The initial uptake of HfCl4 after the inhibitor (dimethylamino)trimethylsilane (100 Pa; a layer with a one-molecule gap in each cell wherever it stays) on TiN(111) bearing a full monolayer of O on the next N sites, one third of them capped with H, vs. amorphous SiO₂ at 4.1 OH/nm² (precursor at 10 Pa) was studied in transition-state theory on optB88-vdW//r²SCAN+rVV10 (no better than guessing on published processes) (remark: r2SCAN+rVV10 missed its lab check on sticking probabilities; first steps on ideal surfaces, not a film's selectivity; one patch of a glass that a learned potential made; the slab has a lower form; this approach missed its lab check on selectivity; uptake on SiO2 may be too high; uptake on oxidised TiN is rough), where its lg of the uptake rate on surface-oxidised TiN relative to that on SiO₂, at 150 °C equals 0.4 and its lg of the uptake rate on surface-oxidised TiN relative to that on SiO₂, at 250 °C equals 1.0.